According to hybrid DFT (HSE06), an Al–Mg defect pair (Al(Si)–Mg(Si)) in 4H-silicon carbide (4H polytype, charge 0, spin 3/2, on the hexagonal site of Si and the quasi-cubic site of Si, about Cs symmetry, nucleus: C with 3 Si at 1.86 Å and 1 Mg at 2.13 Å, 3.42 Å from the atom with the most spin, mean of 2 alike) has a principal ¹³C hyperfine value (smallest in size) of -0.36 MHz, a principal ¹³C hyperfine value (middle in size) of -0.85 MHz, a principal ¹³C hyperfine value (largest in size) of 40.9 MHz and a core-polarization part of the isotropic ¹³C hyperfine coupling of -16.8 MHz.

At the hybrid DFT (HSE06) level, a Mg–C defect pair (Mg(C)–C(i)) in cubic diamond (carbon) (charge -1, spin 1/2, about Cs symmetry, nucleus: C with 4 C at 1.46 to 1.59 Å, 2.22 Å from the atom with the most spin, mean of 2 alike) shows a principal ¹³C hyperfine value (smallest in size) of 57.4 MHz, a principal ¹³C hyperfine value (middle in size) of 58.5 MHz, a principal ¹³C hyperfine value (largest in size) of 75.1 MHz and a core-polarization part of the isotropic ¹³C hyperfine coupling of -4.28 MHz.